DFT results

Compound & System & Functional & Remark & Result \\
\hline
amorphous InGaZnO4 of low density (5.53 g/cm³) & O atom (bonded to 1 Ga and 2 Zn; 2.27 Å from the defect) at an O vacancy holding one H (charge +1; as H on metal; the missing O was bonded to 3 Ga and 1 Zn; nearest metals Ga at 2.1 Å, Zn at 2.2 Å, Ga at 2.4 Å, Ga at 2.5 Å and Ga at 3.1 Å) & HSE06 on r²SCAN geometries & such values missed their lab check; a learned potential made the glass; the structure isn't a minimum in HSE06 & ¹⁷O C_Q 4.89 MHz \\
amorphous oxide with a metal composition of In:Ga:Zn = 5:1:3 & O atom (bonded to 1 Ga and 2 Zn at 1.86 to 1.94 Å), defect-free quenched configuration #2 & r²SCAN & such values missed their lab check; a learned potential made the glass & ¹⁷O C_Q 5.11 MHz; EFG tensor asymmetry 0.48 \\
a-Ga$_{2}$O$_{3}$ & O atom (bonded to 3 Ga; 3.77 Å from the defect) at interstitial H (charge -1; as H on metal; nearest metals Ga at 1.6 Å, Ga at 2.3 Å, Ga at 2.6 Å, Ga at 2.7 Å and Ga at 3.1 Å) & r²SCAN & such values missed their lab check; a learned potential made the glass; usually not the lowest form at this charge; includes a lasting rearrangement of the glass & ¹⁷O C_Q 5.58 MHz; EFG tensor asymmetry 0.23 \\
amorphous oxide with a metal composition of In:Ga:Zn = 2:1:1 & O atom (bonded to 1 In and 2 Ga; 3.15 Å from the defect) at an O vacancy holding one H (charge -1; as H on metal; the missing O was bonded to 3 In and 1 Zn; nearest metals Ga at 1.6 Å, In at 1.7 Å, In at 2.4 Å, Zn at 3.0 Å and In at 3.6 Å) & HSE06 on r²SCAN geometries & such values missed their lab check; a learned potential made the glass; metals trap two of the electrons, and in HSE06 such forms are almost never as stable as charge +1; the sign means little, as η is near 1 & ¹⁷O C_Q -5.01 MHz \\
amorphous oxide with a metal composition of In:Ga:Zn = 3:2:1 & O atom (bonded to 3 In and 1 Zn at 2.04 to 2.23 Å), defect-free quenched configuration #1 & LAK on r²SCAN geometries & such values missed their lab check; a learned potential made the glass & ¹⁷O C_Q 1.19 MHz \\
amorphous oxide with a metal composition of In:Ga:Zn = 1:1:2 & O atom (bonded to 3 In and 1 Zn; 3.33 Å from the defect) at interstitial H (charge -1; as H on metal; nearest metals Zn at 1.7 Å, Zn at 1.7 Å, Ga at 2.5 Å, Zn at 3.0 Å and Ga at 3.2 Å) & r²SCAN & such values missed their lab check; a learned potential made the glass; usually not the lowest form at this charge & ¹⁷O C_Q -2.61 MHz; EFG tensor asymmetry 0.75 \\
amorphous In-Ga-O with In:Ga = 1:1 & O atom (bonded to 1 In and 2 Ga; 3.66 Å from the defect) at interstitial H (charge -1; as H on metal; nearest metals In at 1.8 Å, Ga at 2.3 Å, Ga at 2.9 Å, In at 3.0 Å and Ga at 3.2 Å) & HSE06 on r²SCAN geometries & such values missed their lab check; a learned potential made the glass; usually not the lowest form at this charge & ¹⁷O C_Q 5.47 MHz \\
amorphous In-Ga-Zn oxide (In:Ga:Zn = 4:2:3) & O atom (bonded to 1 Ga and 2 Zn; to 1 Ga and 3 Zn without the defect; 2.93 Å from the defect) at an O vacancy holding two H (charge 0; as two H on metals; the missing O was bonded to 3 In; nearest metals In at 1.9 Å, In at 2.2 Å, In at 2.3 Å, Zn at 2.9 Å and Zn at 3.2 Å) & r²SCAN & such values missed their lab check; a learned potential made the glass & ¹⁷O C_Q -3.97 MHz; EFG tensor asymmetry 0.57 \\